Q: What does r²SCAN give for the Cu-P pair (Cu on Mo's site and P on Mo's site) in Mo [Im-3m] (108-site supercell) (remark: this method missed its lab check on indium's pairs in Cu and Ag)?
A: The maximum binding energy among the configurations examined (attraction positive) is 0.140 eV.

Q: What does r²SCAN give for interstitial H paired with Mn substituting for Cu in CuAl2 [I4/mcm] (modelled in a 96-site supercell of the θ phase) (remark: not checked against measurements; the functionals find different magnetic states)?
A: The maximum binding energy among the configurations examined (attraction positive) is 0.029 eV.